Simulation summary

[LDA] Hf0.5Zr0.5O2:Al,Ti (P21/c monoclinic), Al on 6.25% and Ti on 3.12% of cation sites, compensating vacancies on 1.56% of O sites, stress-free, Zr15Hf14Al2TiO63 SQS supercell, one configuration (remark: not checked against measurements): smallest of the three pseudocubic lattice parameters = 5.055 angstrom, intermediate pseudo-cubic cell parameter = 5.114 angstrom, longest pseudocubic lattice parameter = 5.231 angstrom